Compound & Symmetry & Method & Calculated band gap [eV] \\
\hline
SnGe2Se2Te & Cmc2_1 & DFT-LDA & 0.73 \\